## hexagonal Mo2Rh3Ni (space group P-6m2)
PET-OMat-S (machine-learned potential) results
ΔE_f: -0.1 eV/atom

## orthorhombic TaW2Ge6 (space group C222)
GGA-PBEsol results
remark: without LO-TO splitting
highest-frequency Γ mode without LO–TO splitting: 260 cm^-1

## monoclinic PdS2Cl2 (space group C2/m)
rVV10 results
remark: doubtful
Γ-point frequency of the computational cell's topmost phonon branch: 416.5 cm^-1

## orthorhombic Ga3Al2AsBi4 (space group Imm2), at the lattice parameters of Ga3Al2AsSb4
PET-OMat-S (machine-learned potential) results
remark: without LO-TO splitting
highest-frequency Γ mode without LO–TO splitting: 323 cm^-1

## tetragonal Ba3In2Zn (space group P4/mmm)
r²SCAN results
remark: doubtful: the k-mesh, or the interpolation on it, may be too coarse
cell length a: 4.118 Å
c-axis length: 13.13 Å

## trigonal NiCu2 (space group P-3m1), uniaxial strain ε = +0.75% along [11-20]
GGA-PBEsol results
volume: 11 Å3/atom

## K2Mg2Si2O7 (space group P-31m), at 1.5 GPa
GGA-PBEsol results
calculated VBM–CBM gap: 5.2 eV

## Cs2GeClBr5 (space group I4mm)
HSE results
calculated VBM–CBM gap: 2.3 eV

## Mo3S5Se (space group R3)
rVV10 results
bulk modulus K: 46 GPa

## rhombohedral KMgZnBO3Br2 (space group R3)
HSE results
volume: 23 Å3/atom

## tetragonal Rb2TaF4 (space group I4/mmm), at the lattice parameters of Rb2VF4
HSE results
DOS within ~0.4 eV of E_F: 0.497 states/eV per atom

## monoclinic Na3Tl2Br5 (space group C2/m)
HSEsol results
calculated VBM–CBM gap: 4.1 eV

## monoclinic LaNi (space group C2/m)
PET-OMat-S (machine-learned potential) results
Γ-point frequency of the computational cell's topmost phonon branch: 249.4 cm^-1

## CaZn3O4 (space group R-3m)
GGA-PBEsol results
volume: 11 Å3/atom

## tetragonal K2Ba2BiSb (space group P-4m2)
PBE0 results
volume: 48 Å3/atom

## rhombohedral Mg2Cu3Si (space group R-3m)
r2SCAN+D3(BJ)-ATM results
volume: 14 Å3/atom

## tetragonal YAlN2 (space group I-42d)
GGA-PBEsol results
ΔE_f: -1.5 eV/atom

## orthorhombic HfZrSi (space group Ima2)
PET-OMat-S (machine-learned potential) results
remark: without LO-TO splitting
highest-frequency Γ mode without LO–TO splitting: 334 cm^-1

## CuSc3As2Te2 (space group P-4m2)
GGA-PBEsol results
calculated lowest direct bandgap: 0.771 eV

## monoclinic PtSnSeS2 (space group C2/m), -0.75% equibiaxial strain in (010)
HSE results
calculated VBM–CBM gap: 2.0 eV

## orthorhombic Ca2Mg2AsTe2Cl (space group Imm2)
vdW-DF3-opt1 results
volume: 27 Å3/atom

## orthorhombic Li2CdSiS2Te2 (space group Fmm2)
r2SCAN+D3(BJ) results
ΔE_f: -0.9 eV/atom

## tetragonal AgIn3P2Se2 (space group P-4m2)
PET-OMAD-S (machine-learned potential) results
ΔE_f: -0.3 eV/atom

## cubic Mg6GeO8 (space group Fm-3m), under an applied pressure of 12 GPa
PET-OMat-S (machine-learned potential) results
lattice thermal conductivity at 300 K, averaged over x, y and z: 21.47 W/(m·K)
directionally averaged lattice thermal conductivity at 300 K without isotope scattering: 22.37 W/(m·K)